| Compound | Space group | Theory | Electronic density of states near the Fermi level (within about 0.2 eV) [states/eV per atom] | Degree of spin polarisation around EF [%] | Largest atomic spin magnetic moment [μ_B] |
|---|---|---|---|---|---|
| Co3Ni4 | R3 | OFR2 | 1.074 | -72.16 | 1.699 |